Calculations on tetragonal LaLuCu2O2Te2 (space group P4mm) with DSH+SOC yield a calculated energy gap of 1.95 eV.

Calculations on Hf3Rh (space group Fm-3m) with DFT-LDA yield a softest optical mode frequency at q = 0 (negative if unstable) of 118.9 cm-1.

Calculations on VNi (space group P4/nmm) with r2SCAN+rVV10 yield an electronic DOS in a window of about ±0.4 eV centered on the Fermi energy of 0.856 states/eV per atom.

Calculations on tetragonal RbK2WS4 (space group I-42m) with GGA-PBEsol (remark: doubtful: the cell and its end members may not have kept one structure) yield a mixing energy relative to K3WS4 and Rb3WS4 in the I-43m structure of 0.588 meV/atom.

With GGA-PBEsol, we obtain for rhombohedral CaCP2 (space group R-3m) (remark: doubtful) an average ε∞ of 9.455 and a polarization-averaged long-wavelength refractive index of 3.075.

Calculations on Fe2SnGe (space group P4/mmm) with GGA-PBEsol yield an elastic tensor component C33 of 303.8 GPa, an elastic tensor component C44 of 35.59 GPa, a Poisson's ratio (Voigt–Reuss–Hill average) of 0.364, a longitudinal sound speed in the polycrystalline material of 5.171 km s⁻¹, a vt (polycrystal) of 2.388 km s⁻¹ and a Debye temperature from elastic wave velocities of 338.5 K.

Calculations on CaMgRh2O2 (space group Fmmm) with r²SCAN yield a cell volume per atom of 14.3 Å3/atom.

With GGA-PBEsol, we obtain for tetragonal ZnRh2NiC (space group P4/mmm) an electronic DOS in a window of about ±0.2 eV centered on the Fermi energy of 0.245 states/eV per atom, a Voigt–Reuss–Hill shear modulus of 100.0 GPa, an isotropic Young's modulus in the Voigt–Reuss–Hill (VRH) scheme of 263.5 GPa, an elastic tensor component C11 of 453.1 GPa, an elastic tensor component C12 of 152.2 GPa and an elastic tensor component C13 of 139.8 GPa.

Calculations on KSeAsS (space group Cc) with AM05 yield a reciprocal of the direction-averaged inverse hole effective mass of 1.499 m_0.

Calculations on Zr3NbGa2C2 (space group P3m1) with PET-OMat-S (machine-learned potential) yield a Voigt–Reuss–Hill shear modulus of 83.19 GPa, an isotropic Young's modulus in the Voigt–Reuss–Hill (VRH) scheme of 205.3 GPa, an elastic tensor component C11 of 247.7 GPa, an elastic tensor component C12 of 79.37 GPa, an elastic tensor component C13 of 75.44 GPa and an elastic tensor component C33 of 207.0 GPa.

With HSEsol+SOC, we obtain for Rh6Al2B (space group Fm-3m) an electronic DOS in a window of about ±0.2 eV centered on the Fermi energy of 0.454 states/eV per atom.

Calculations on monoclinic SbSAt (space group P21/m) with r²SCAN (remark: without LO-TO splitting) yield a maximum zone-center phonon frequency (no LO-TO splitting) of 302 cm-1.

With r2SCAN+rVV10, we obtain for orthorhombic CoMn3B2 (space group Fmm2) (at the lattice parameters of PdMn3B2) an electronic DOS in a window of about ±0.2 eV centered on the Fermi energy of 0.474 states/eV per atom, a spin polarization near EF of -31.12 % and a max. atomic spin moment ms of 3.258 Bohr magnetons.

With optPBE-vdW, we obtain for tetragonal MgLaAl2 (space group P4/mmm) a ΔEf of -0.28 eV atom⁻¹.

Calculations on monoclinic FrCs2I3Br6 (space group C2/m) (at the lattice parameters of FrCs2I3Cl6) with GGA-PBEsol yield a softest optical mode frequency at q = 0 (negative if unstable) of 27.98 cm-1, an average ε∞ of 4.473 and a polarization-averaged long-wavelength refractive index of 2.115.

With N12, we obtain for tetragonal LiCd2AlSe4 (space group I-42m) a cell volume per atom of 25.6 Å3/atom.

Calculations on tetragonal Li2O (space group P42/mnm) (P42/mnm starting geometry) with PET-OMat-S (machine-learned potential) yield an E − E(Fm-3m) of 50.77 meV/atom.

With r²SCAN, we obtain for tetragonal CsRb3Na4Se2Te2 (space group I4mm) a static k value of 8.1.

Calculations on monoclinic CaAg2P (space group Cm) with rev-vdW-DF2 yield a ΔEf of -0.35 eV atom⁻¹.

With r2SCAN+rVV10, we obtain for tetragonal PbO (space group I4/m) (applied [100]–[001] shear of +1.2%) a mean nearest-neighbor separation of 2.222 Å, a shortest center-to-vertex distance in the O coordination polyhedron of 2.221 Å and a maximum distance from O to its first-shell neighbors of 2.232 Å.

With PET-OMat-S (machine-learned potential), we obtain for tetragonal Co6CuRuAl4 (space group I4mm) (remark: doubtful: the cell and its end members may not have kept one structure) a mixing energy relative to Co3CuAl2 and Co3RuAl2 in the P4mm structure of 16.99 meV/atom.

With GGA-PBEsol, we obtain for monoclinic CrAgTe4 (space group P2/m) (remark: not the ground state) a softest optical mode frequency at q = 0 (negative if unstable) of 50.71 cm-1.

With rSCAN, we obtain for hexagonal LaCuSb (space group P63mc) (at the lattice parameters of LaPtSb) an electronic DOS in a window of about ±0.2 eV centered on the Fermi energy of 0.861 states/eV per atom.

With mBEEF, we obtain for orthorhombic Sc2ZrRu3Si3 (space group Amm2) an electronic DOS in a window of about ±0.2 eV centered on the Fermi energy of 0.326 states/eV per atom.